At the r2SCAN meta-GGA level, monoclinic ordered FrTlI<sub>1.5</sub>Br<sub>0.5</sub> (space group Pm) shows a frequency of the lowest Γ-point optical mode (negative values denote imaginary frequencies) of 12.19 cm^-1.

According to DFT (PBEsol), tetragonal Ni<sub>3</sub>Fe<sub>2</sub>Mn (space group P4/mmm) has a frequency of the lowest Γ-point optical mode (negative values denote imaginary frequencies) of 139.9 cm^-1.